DFT results

r2SCAN+D4 run on Sr8BiSb2AsBr4 (Pm, no. 6) (remark: doubtful: it includes the strain energy of another functional's geometry) finished: E_mix (ref. Sr4SbAsBr2 and Sr4BiSbBr2, both P21/m) = 0.907 meV per atom